First-principles data

We ran r²SCAN+rVV10 on RuSb<sub>4</sub> (C2/c) and found that its average volume per atom is 26 A^3/atom.
When Pt<sub>8</sub>NiLa<sub>2</sub>Ca (R-3m) is calculated with DFT (r2SCAN), the average volume per atom is 19 A^3/atom.
We ran DFT (r2SCAN) on Ga<sub>2</sub>CuY (R-3m) and found that its average volume per atom is 19 A^3/atom.
When Na3NdEr2S6 (C2/m) is calculated with DFT (r2SCAN), the average volume per atom is 23 A^3/atom.